[r²SCAN+rVV10] Nb3Te4Se2 [C2/m]: density = 6.95 g/cm^3, E_hull (compound itself excluded from the hull) = 16 meV atom⁻¹, cohesion energy = 4.66 eV atom⁻¹, N(E_F) = 0.31 per eV per atom
[r2SCAN meta-GGA] HfCoGe [P-62m]: density = 11.31 g/cm^3, E_hull (compound itself excluded from the hull) = -71 meV atom⁻¹, cohesion energy = 5.62 eV atom⁻¹, N(E_F) = 0.24 per eV per atom
[optB86b-vdW] 4H-SnS2 [P63mc]: density = 4.38 g/cm^3, E_hull (compound itself excluded from the hull) = -41 meV atom⁻¹; vs experiment: SnS2 (hexagonal, P-3m1): density = 4.5 g/cm³
[r2SCAN meta-GGA] orthorhombic SrSnO3 [Pnma]: density = 6.37 g/cm^3, E_hull (compound itself excluded from the hull) = -39 meV atom⁻¹, cohesion energy = 5.20 eV atom⁻¹; vs experiment: density = 6.434 g/cm³ (perovskite, from unit-cell volume)
[r2SCAN meta-GGA] ScHfSb [I4/mmm]: density = 8.41 g/cm^3, E_hull (compound itself excluded from the hull) = 36 meV atom⁻¹, N(E_F) = 0.92 per eV per atom
[vdW-DF-cx] YPSe4 [P-1]: density = 4.62 g/cm^3, E_hull (compound itself excluded from the hull) = 32 meV atom⁻¹
[r2SCAN meta-GGA] Li2MnSnO4 [Pc]: density = 4.29 g/cm^3, E_hull (compound itself excluded from the hull) = 116 meV atom⁻¹, cohesion energy = 4.56 eV atom⁻¹
[r2SCAN meta-GGA] ThRe2Al10 [Cmcm]: density = 6.66 g/cm^3, E_hull (compound itself excluded from the hull) = -20 meV atom⁻¹, cohesion energy = 4.76 eV atom⁻¹, N(E_F) = 0.49 per eV per atom